Simulation summary

Within r2SCAN+rVV10, triclinic La2NiSnS6 in P-1, No. 2 is found to have a calculated VBM–CBM gap of 0.76 eV.
Within r2SCAN+U+rVV10, monoclinic CoTa2O7 in C2/c, No. 15 is found to have a theoretical density of 7.85 g/cm³ and a decomposition energy ΔEd (compound minus competing phases) of 118 meV/atom.
Within r²SCAN, the orthorhombic Pt3Ge2 (100) surface in Cmcm, No. 63 is found to have an E_surf of 1.13 J m⁻².
monoclinic Li2HfO3 in C2/c, No. 15 was studied in HSE06, where its calculated VBM–CBM gap equals 6.02 eV.
Within r²SCAN, CrN2 in P-6m2 is found to have an enthalpy of formation of -0.33 eV atom⁻¹.
Within r²SCAN, orthorhombic Fe3IrPd2 in Cmmm, No. 65 is found to have a calculated VBM–CBM gap of 0.00 eV.
Within the relaxation of a second structure type (r2SCAN+rVV10), wurtzite LiBr is found to have a ΔEg (DFT, original phase → rock salt) of 0.33 eV and a volume change on transformation to the rock-salt structure of -17.8 %.
Within r²SCAN, orthorhombic SrInAlO4 in Pnma, No. 62 is found to have an enthalpy of formation of -2.70 eV atom⁻¹.
Within r²SCAN, orthorhombic YScF6 in Pmn21, No. 31 is found to have a theoretical density of 4.51 g/cm³, a decomposition energy ΔEd (compound minus competing phases) of 23 meV/atom and an atomization energy per atom of 6.03 eV atom⁻¹.
monoclinic CO2 in C2, No. 5 was studied in HSE06, where its calculated smallest valence-to-conduction band separation at the same k-point equals 6.67 eV.
hexagonal Zr5C4Sb in P63/mmc, No. 194 was studied in r²SCAN, where its surface energy for the energetically favored orientation and termination equals 0.51 J m⁻² and its WF of the most easily formed facet in its most stable termination equals 4.98 eV.
tetragonal Ge2Se5 in I4/mcm, No. 140 was studied in r2SCAN+rVV10, where its total magnetic moment per atom equals 0.00 μB per atom.